Computed values

HSE06@PBE predicts that monoclinic AgO (+0.8% biaxial strain in the (001) plane) (remark: doubtful: the step to a band edge, which was taken from another method's bands, may not hold here) has a calculated direct gap Eg,dir of 0.665 eV.
GFN1-xTB (tight binding) gives SiC in P-6m2 an electronic density of states near the Fermi level (within about 0.2 eV) of 0.405 states/eV per atom, a Fermi velocity averaged over the Fermi surface of 5.685 10⁵ m/s and a total-energy difference E − E_P63mc of 1350 meV atom⁻¹.
DFT (PBE) predicts that Co in No. 229 (remark: doubtful: the cell is unstable against strain in DFT) has an elastic constant C11 of 194.3 GPa, an elastic constant C12 of 214.8 GPa and an elastic constant C44 of 139.2 GPa.
LAK gives Al5CoW2 in No. 123 (+1.5% uniaxial strain along [100], other dimensions held) a net magnetic moment μ of 0.2 μ_B/atom.
DFT (PBEsol) gives Al3Ga3P5As in No. 156 (+1% biaxial strain in the (0001) plane) a directional harmonic mean hole mass ⟨1/mh*⟩⁻¹ of 0.330 mₑ, a strain energy of 2.272 meV atom⁻¹ and a mean biaxial stress (tension positive) of 1.829 GPa.
DFT (PBE) gives Rb2NiTe2 in Immm (-2% uniaxial strain along [010]) a distance from Rb to its farthest first-shell neighbor of 4.604 angstrom and an average strain perpendicular to the loading direction of 0.441 %.
DFT (PBEsol) predicts that TiSi in No. 65 has an atomic volume of 14 Å^3/atom.
r2SCAN+D3(BJ) predicts that rocksalt KI (at 1.5 GPa) has a calculated bandgap energy of 4.9 eV. In experiments on KI (rock salt, Fm-3m) at ambient pressure, the band gap is 6.34 eV (mostly low-temperature values).